Computed values

Mg2Au4Se3S5 (space group P1) was studied in WC (remark: doubtful), where its hole mass (harmonic mean over directions) equals 1.090 m_e.

LaCuGe2Si (space group I4mm) was studied in r2SCAN, where its volume equals 19.0 Å³ per atom.